HISS run on interstitial H near the SiO2/Si0.75Ge0.25(110) interface, with Si0.75Ge0.25 strained to match Si, 0.1 Å into the Si0.75Ge0.25 from interface 2, bonded to 2 Si at charge +1, bonded to 1 Si at charge -1 (remark: one site in one model; shallow levels aren't counted; its depth differs with its charge) finished: thermodynamically stable charge state for E_F at the Si0.75Ge0.25 valence band maximum = 1 e, stable charge state for the Fermi level at the Si0.75Ge0.25 conduction band minimum = -1 e